## Mo2Nb2CN3 (space group P2/m), (110) facet, thickness t = 7.6 Å
HSE06 results
remark: doubtful: it includes the strain energy of another functional's geometry
γ_surf: 2.55 J m-2

## Cu9NiLi2 (space group P-3m1)
WC results
formation energy from the elements: -0.01 eV atom⁻¹

## RhMoNb14 (space group P4/mmm), Vac_{Nb}^{0} (site 2 of 5), cell size N_atoms = 32
HSE06 results
electronic DOS in a window of about ±0.4 eV centered on the Fermi energy: 0.792 states/eV per atom

## Al2Tl2Li4Se3S5 (space group P1)
PBEsol results
CBM effective mass: 0.32 m₀

## SrRuIr2Ga4 (space group R-3m)
HISS results
electronic DOS in a window of about ±0.4 eV centered on the Fermi energy: 0.258 states/eV per atom

## Ru2PrGe2 (space group I4/mmm), Vac_{Pr}^{0}, cell size N_atoms = 25
r2SCAN results
electronic DOS in a window of about ±0.4 eV centered on the Fermi energy: 0.959 states/eV per atom
spin polarization ratio near the Fermi energy: 48.57 %
cell spin magnetic moment: 9.312 μB
maximum spin magnetic moment on a single atom: 2.057 μB

## antiperovskite copper palladium nitride, Pt_{Pd}, sublattice concentration 1/8
rev-vdW-DF2 results
remark: doubtful: it includes the strain energy of another functional's geometry
substitution energy: 0.43 eV

## Ni3Rh4Ge (space group I4/mmm), (100) facet, thickness t = 5.7 Å
PBEsol results
work function φ: 5.06 eV